First-principles data

* MgHg$_{2}$Be$_{2}$Te$_{5}$ in R3m, at 4 gigapascals: DFT (r2SCAN) directionally averaged hole effective mass (harmonic mean) 0.338 m₀
* Mg$_{2}$ZnSe$_{2}$Te in I$\bar{4}$m2: hybrid DFT (HSE06) computed direct gap E$_{g}$,dir 2.598 eV
* Ag$_{2}$MnSiSe$_{4}$ in I$\bar{4}$: r²SCANh net spin moment 0.00 μ_B/atom
* Na$_{5}$FCl$_{4}$ in I4/mmm, at the lattice parameters of Ag$_{5}$FCl$_{4}$: mBJ computed band-gap energy 8.56 eV
* RuNiCo$_{6}$ in Pmm2: DFT (PBEsol) net spin moment 1.18 μ_B/atom
* CdSnO$_{3}$ in R$\bar{3}$c, (0001) in-plane biaxial strain of +2%: hybrid DFT (HSE06) threshold energy for strong absorption (10 per micrometer) 3.649 eV, R at 589 nm 12.66 %, n at 589 nm 2.104, extinction coefficient at 589 nm 0.000, n at 193 nm 2.238, extinction coefficient at 193 nm 0.503
* LaLuAl$_{2}$O$_{6}$ in P4/mmm, at 12 gigapascals: hybrid DFT (HSE06) mean atomic volume 9.8 A^3/atom
* AlTi$_{2}$BiO$_{6}$ in I4mm: DFT (PBEsol) net spin moment 0.09 μ_B/atom
* MnTiF$_{6}$ in Fm$\bar{3}$m, (111) in-plane biaxial strain of -1.5%: WC (remark: doubtful) directionally averaged hole effective mass (harmonic mean) 1.361 m₀
* LaCrC$_{2}$ in Amm2: DFT (PBEsol) lowest Γ-point phonon frequency excluding acoustic modes (imaginary reported as negative) 168.8 cm^-1
* C$_{14}$H$_{18}$Cu$_{2}$Cl$_{4}$N$_{2}$ in C2/m, at the lattice parameters of C$_{14}$H$_{18}$Au$_{2}$Cl$_{4}$N$_{2}$: PBEsol+D3(BJ) computed direct gap E$_{g}$,dir 0.241 eV
* EuHg in Pm$\bar{3}$m, Pnma starting geometry: DFT (PBEsol) (remark: doubtful) density of states within about 0.4 eV of the Fermi energy 2.946 states/eV per atom